First-principles data

Within DFT-r2SCAN, Ca3CoC3N3 (P63/m) is found to have a shear modulus of 25.6 GPa, a Young's modulus of 69.2 GPa, a Poisson ratio of 0.35, a density of 2.81 g/cm³, a hydrostatic bulk modulus of 76.0 GPa and a universal anisotropy index of 1.4.

Co2GeO3 (P-1) was studied in r2SCAN+U shifted to the HSE06 gap, where its refractive index at 589 nm (at 38° from b) equals 2.20, its refractive index at 589 nm (at 39° from c) equals 2.38 and its refractive index at 589 nm (nearly perpendicular to the bc plane) equals 2.49.